Calculated properties

formula & space group & case & method & remark & result \\
\hline
gaseous FeBr(CO) & - & name: bromo(carbonyl)iron & G0W0@ωB97X-D3(BJ)//ωB97X-D3(BJ) & not checked against measurements & binding energy of occupied level 1 (counted from the highest, with levels of like energy grouped) 8.5 eV; binding energy of occupied level 2 (counted from the highest, with levels of like energy grouped) 9.6 eV; binding energy of occupied level 3 (counted from the highest, with levels of like energy grouped) 10.2 eV; binding energy of occupied level 4 (counted from the highest, with levels of like energy grouped) 10.4 eV; binding energy of occupied level 5 (counted from the highest, with levels of like energy grouped) 11.0 eV; binding energy of occupied level 6 (counted from the highest, with levels of like energy grouped) 11.4 eV \\
VAl$_{3}$ & #139 & D0₂₂-type, [010] shear on (001), only the resolved shear stress nonzero & r2SCAN meta-GGA & - & distance between the V-Al neighbours that the load stretches most (at 17.5% shear strain) 3.135 Å; distance between the V-Al neighbours that the load stretches most (at 21% shear strain) 3.224 Å \\
amorphous ternary oxide containing indium and gallium in a mole ratio of 1 to 5 & - & Ga atom (neighbours O at 1.87, 1.87 and 1.91 Å; H at 1.62 Å; nearest metal Ga at 2.98 Å; 1.62 Å from the defect) at an O vacancy holding one H (charge -1; as H on metal; the missing O was bonded to 3 Ga; nearest metals Ga at 1.8 Å, Ga at 1.8 Å, Ga at 2.6 Å, Ga at 3.4 Å and Ga at 3.5 Å) & HSE06 on r2SCAN geometries & such values missed their lab check; a learned potential made the glass; metals trap two of the electrons, and in HSE06 such forms are almost never as stable as charge +1; includes a lasting rearrangement of the glass & quadrupole coupling C_Q of ⁷¹Ga 9.5 MHz; field-gradient asymmetry η 0.80 \\
AuAl$_{2}$ & #225 & nickel impurity atoms dissolved, chemical potentials bounded by the elemental phases or spontaneous vacancy formation, competing compounds not considered & PBEsol on r2SCAN geometries & the same calculation in r2SCAN missed its lab check; this route is in doubt & equilibrium activation energy of diffusion by Al vacancies, from its most stable site (Au-rich) 2.46 eV; equilibrium activation energy of diffusion by Al vacancies, from its most stable site (Al-rich) 5.18 eV \\
Ti(0001) (clean surface) & - & O atom (in C4MoO4; bonded to C, and to 3 Ti of the surface; one of 3 alike) of reacted Mo(CO)6 (split into C4MoO4 (on Ti), C (on Ti), O (on Ti) and CO (on Ti)), adsorption density 0.84 nm⁻² & RPBE ΔSCF on r2SCAN+rVV10 geometries & not checked against measurements; other products may be lower & core-level O 1s binding-energy shift (relative to O bonded to C in gaseous hexacarbonylmolybdenum, after adding the adsorbate-free surface's work function) -3.17 eV \\
α-cristobalite SiO$_{2}$(101) with a single-silanol density of 4.9 nm⁻² & - & band of the symmetric C-H stretch of CH3 bonded to O (2 modes per cell) at the reacting site after the step O-Hf(OMe)3* + H2O → O-Hf(OH)(OMe)2* + MeOH (earlier: Hf(OMe)4 monomer binds at O-H and loses OMe as MeOH), cell covering 1.6 square nanometres & r2SCAN+rVV10 & not checked against measurements; the product may have lower forms & infrared intensity (per cell, field normal to the surface) 59 km/mol \\
NbSi$_{2}$ & #180 & antimony-for-niobium substitution (Sb$_\text{Nb}$) & r2SCAN meta-GGA & not checked against measurements & solution energy (against bulk Sb and bulk Nb) 6.25 eV \\
amorphous ternary oxide containing gallium and zinc in a mole ratio of 5 to 1 & - & Ga atom (neighbours O at 1.80, 1.82 and 1.83 Å; H at 1.58 Å; nearest metal Ga at 3.06 Å; 1.58 Å from the defect) at an O vacancy with one H 4.0 Å away (charge +1; as H on metal; the missing O was bonded to 3 Ga; the metals nearest to the vacant site are Ga at 1.7 Å, Ga at 2.1 Å, Ga at 2.4 Å, Ga at 3.0 Å and Ga at 3.4 Å) & HSE06 ΔSCF on r2SCAN geometries & not checked against measurements; a learned potential made the glass; includes a lasting rearrangement of the glass; without the cell's charged background, about 0.2 eV higher per unit of positive charge & core-level Ga 2p binding-energy shift (relative to its element's mean in the defect-free film) 0.23 eV \\
alpha-Al2O3 & R-3c & Y on Al's site next to Zn on Al's site, charge +1, spin 1, about C1 symmetry, nucleus: Zn with 4 O at 1.87 to 2.05 Å, part of the defect, 2.51 Å from the atom with the most spin & r2SCAN on HSE06 geometries & - & quadrupole coupling eQVzz/h of ⁶⁷Zn 33.6 MHz; net spin on the atom (in its Voronoi cell) 0.041 electrons \\
layered hexagonal (held flat) AlN with Li on 12.5% of the cation sites and V on 12.5% of the cation sites & - & stress-free, one quasi-random Al36Li6V6N48 cell & HSE06 on r2SCAN+rVV10 geometries & this method missed its lab check; a structure wasn't relaxed in its final electronic state; a structure has almost no gap, so the k-mesh may be too coarse & calculated band gap (counting any defect levels) 0.61 eV \\
zinc-blende GaAs & F-43m & As on Ga's site next to Zn on Ga's site, charge +1, atom: Zn with 4 As at 2.42 to 2.48 Å, part of the defect & r2SCAN meta-GGA & - & Bader charge of Zn (ground state) 0.55 e \\
zinc-blende GaSb & F-43m & Ga on Sb's site, net spin 0 μB at charge 0 and 1 μB at charge -1 & HSE06 hybrid DFT & the spin is unsure; depends on the cell's size & mass-weighted displacement ΔQ between the charge states (0/-1) 1.04 amu^½ Å; largest displacement of an atom between the charge states (0/-1) 0.04 Å \\
pristine (010) facet of β-phase Ga$_{2}$O$_{3}$ & - & surface Ga atom (bonded to 3 O, and to O of the adsorbate; level with the adsorbate-free surface's top heavy atom) beside the adsorbed product of the step H2O → OH* + H* (H2O dissociates at a bond to H), adsorption density 0.73 nm⁻² & PBEsol ΔSCF on r2SCAN+rVV10 geometries & its lab check passed, but had no case like this; the surface is metastable, as it has a lower form; the product may have lower forms & core-level Ga 2p3/2 binding-energy shift (relative to the substrate's own line) 0.23 eV \\
isolated Ga adatom on F-covered Si(111) (F bound 1:1 to the top-layer Si atoms) & - & - & transition-state theory on HSE06//r2SCAN+rVV10 with r2SCAN+rVV10's prefactor & the same calculation in r2SCAN+rVV10 missed its lab check on barriers; the program warned about an electronic state; an idealized termination; only a scale, as the barrier is under 3 kT & rate per path of hopping in the easiest direction (100 °C) 8.9e+10 s⁻¹; rate per path of hopping in the easiest direction (250 °C) 2e+11 s⁻¹; rate per path of hopping in the easiest direction (400 °C) 3e+11 s⁻¹ \\
a-In–Ga–Zn–O with cation ratio In:Ga:Zn = 2:1:2 & - & O atom (neighbours Ga at 1.84 Å (which has 4 O), Zn at 1.92 Å (4 O), Zn at 2.04 Å (4 O), Zn at 2.39 Å (4 O); 2.91 Å from the defect) at an O vacancy holding one H (charge -1; as H on metal; the missing O was bonded to 1 In, 1 Ga and 1 Zn; nearest metals Ga at 1.5 Å, Zn at 1.9 Å, In at 2.0 Å, Zn at 3.4 Å and Zn at 3.7 Å) & HSE06 ΔSCF on r2SCAN geometries & not checked against measurements; a learned potential made the glass; it may ionize in a larger cell; metals trap two of the electrons, and in HSE06 such forms are almost never as stable as charge +1; without the cell's charged background, about 0.2 eV higher per unit of positive charge & core-level O 1s binding-energy shift (relative to its element's mean in the defect-free film) 0.49 eV \\
Si vacancy (V_Si) near the SiO$_{2}$/4H-SiC(11$\bar{2}$0) interface & - & on the 4H-SiC side, 3.8 Å from interface 1, site with 4 C nearest neighbors & HSE06 hybrid DFT & one site in one model; this method missed its lab check & effective correlation energy U (charge -2) 0.48 eV; effective correlation energy U (charge -3) 0.53 eV \\